Computed values

Calculations on In2Pd5Ba in Immm with r²SCAN yield a N(EF) of 0.33 per eV per atom.
Calculations on ordered Hf2Sn0.5Ge0.5 in P4/mcc with r²SCAN yield a N(EF) of 0.36 per eV per atom.
Calculations on SnGaCa4 in C2/c with r²SCAN yield a N(EF) of 0.39 per eV per atom.
Calculations on AuCu2Pd in Pmmn with r²SCAN yield a N(EF) of 0.27 per eV per atom.
Calculations on PtMgTe2 in Immm with r2SCAN+rVV10 yield a N(EF) of 0.12 per eV per atom.
With r²SCAN, we obtain for Ti4NbAl in Cmcm a N(EF) of 0.39 per eV per atom.
Calculations on ZrMg5 in P4/mmm with r²SCAN yield a N(EF) of 0.42 per eV per atom.
Calculations on PtCa4Ge3 in Pmm2 with r²SCAN yield a N(EF) of 0.54 per eV per atom.